Relaxed structures from a DFT study of the gas-phase protolysis Hf(CH3O)Cl3 + CH3OH → Hf(CH3O)2Cl2 + HCl

They can include metastable forms and fragments. Learned potentials proposed many of the starting structures.

The reactants' complex (2 C, 3 Cl, 7 H, 1 Hf and 2 O atoms, singlet), relaxed in ωB97X-D3(BJ):
15
pbc="F F F"
Hf -0.183 0.157 -0.184
C -1.157 3.132 -1.156
H -0.474 3.541 -1.919
H -1.194 3.827 -0.301
H -2.167 3.045 -1.59
O -0.707 1.877 -0.734
Cl -2.205 -0.976 -0.783
Cl 1.83 -0.047 -1.421
Cl 0.172 0.557 2.123
C 1.371 -2.537 1.147
H 2.255 -1.967 0.837
H 1.179 -2.371 2.217
H 1.531 -3.605 0.937
O 0.272 -2.047 0.36
H -0.523 -2.585 0.468
